Computed values

Crystal; Symmetry; System; Functional; Remark; Result; measured
Cs2Te3 (cesium telluride); Cmc2_1, No. 36; -; PBEsol; -; average volume per atom 43 Å³/atom; -
InB5N6; Amm2, No. 38; -; PBE+D3(BJ); -; "D_calc 3.329 g/cc; ⟨d_NN⟩ 1.496 Å; lattice constant a 6.669 Å; b 2.625 Å; lattice parameter c 14.41 Å; average In-site bond length (3 nearest neighbors) 1.894 Å"; -
stannite copper iron tin sulphide; -; -; PBE; -; "lattice constant a 5.474 Å; lattice parameter c 10.73 Å; D_calc 4.441 g/cc; ⟨d_NN⟩ 2.326 Å"; a = 5.46, c = 10.725 Å (tetragonal zincblende superstructure), density = 4.4 g/cm³ (stannite, average for mineral)
diniobium pentoxide; Pmmn, No. 59; (010)-plane biaxial strain: -1%; PBEsol; -; "largest O–ligand distance in the first coordination shell 2.211 Å; strain along the (010) plane normal 0.873 %"; -
strontium zirconium trioxide; Cmcm, No. 63; -; PBEsol; -; "lattice constant a 8.140 Å; b 8.238 Å; lattice parameter c 8.204 Å; D_calc 5.477 g/cc; ⟨d_NN⟩ 2.186 Å; shortest Sr–neighbor distance in the first coordination shell 2.489 Å"; SrZrO3 (Pnma): density = 5.45 g/cm³
Ni2AuIn3 intermetallic; Cmmm, No. 65; uniaxially strained by +2% along [010], zero transverse strain; PBE; -; "⟨d_NN⟩ 2.712 Å; shortest Au–neighbor distance in the first coordination shell 2.733 Å; largest Au–ligand distance in the first coordination shell 2.890 Å"; -
ordered Ta0.75Nb0.25W0.25Mo0.75; Cmm2, No. 35; -; PET-OMAD-S (machine-learned potential); -; average volume per atom 16 Å³/atom; -
FeNiO2 (iron nickel oxide); C2/m, No. 12; -; RPBE; -; average volume per atom 10 Å³/atom; -
In2CuSn intermetallic; Fm-3m, No. 225; -; PBEsol; -; "D_calc 7.716 g/cc; ⟨d_NN⟩ 3.065 Å; lattice constant a 7.078 Å; average In-site bond length (8 nearest neighbors) 3.065 Å"; -
NbCr2Si6 (niobium chromium silicide); C222, No. 21; -; PBEsol; -; average volume per atom 13 Å³/atom; -
ordered Ga0.4Al0.6As; R3m, No. 160; keeping the In2Al3As5 lattice; rSCAN; -; directionally averaged hole effective mass (harmonic mean) 0.162 m0; -
dicopper sulfide; Pn-3m, No. 224; (001)-plane biaxial strain: -3%; B3PW91; -; theoretical band gap 2.5 eV; unstrained Cu2S (phase not stated): band gap = 1.2 eV (0 K)
alpha-moly disilicide; -; uniaxial strain ε = +0.8% along [110]; rSCAN; -; DOS near E_F (about ±0.2 eV) 0.071 states/eV per atom; -
ordered ZnS0.5Se0.5; P-4m2, No. 115; -; r2SCAN+D3(BJ); -; K_0 75 GPa; -
BAl5N5P; P3m1, No. 156; -; LDA; -; average volume per atom 11 Å³/atom; -
ordered Si0.125Ge0.875; P-43m, No. 215; -; PBEsol; -; "lattice constant a 5.652 Å; D_calc 4.935 g/cc; ⟨d_NN⟩ 2.433 Å; shortest Ge–neighbor distance in the first coordination shell 2.419 Å; largest Ge–ligand distance in the first coordination shell 2.457 Å"; -
La2C3; I-43d; -1.5% uniaxial strain along [111]; PBE; doubtful: the cells may differ in a second way, such as a distortion that only some of them made, so their differences needn't come from the stated change; "DOS near E_F (about ±0.4 eV) 0.597 states/eV per atom; E(ε) − E(0) -1.146 meV per atom; σ (uniaxial, tension positive) -0.685 GPa"; -
Ba3RhNbO7 (barium rhodium niobium oxide); I4mm, No. 107; -; WC; doubtful; DOS near E_F (about ±0.4 eV) 0.225 states/eV per atom; -
Li2NbBiO6 (lithium niobium bismuth oxide); R3, No. 146; uniaxial strain ε = -2.4% along [1-100]; PBEsol; -; "E(ε) − E(0) 2.445 meV per atom; σ (uniaxial, tension positive) -2.590 GPa"; -
Pt3Al4 intermetallic; C2/m, No. 12; -; PBEsol; -; ΔE_f -0.7 eV per atom; -
ordered In0.5Al0.5P0.5As0.5; R3m, No. 160; +3% biaxial (0001) strain at constant perpendicular cell length; PET-OMat-S (machine-learned potential); -; lowest Γ-point phonon frequency excluding acoustic modes (imaginary reported as negative) 71.17 cm-1; -
TaCu intermetallic; P-6m2, No. 187; -; LDA; -; "D_calc 13.97 g/cc; ⟨d_NN⟩ 2.733 Å; lattice constant a 2.733 Å; lattice parameter c 4.494 Å; average Ta-site bond length (12 nearest neighbors) 2.739 Å"; -
ordered Sc0.5In0.5N; P4/mmm, No. 123; -; PBEsol; doubtful; directionally averaged hole effective mass (harmonic mean) 0.514 m0; -
WSSe; R3m; at 1 GPa; LDA; -; average volume per atom 18 Å³/atom; -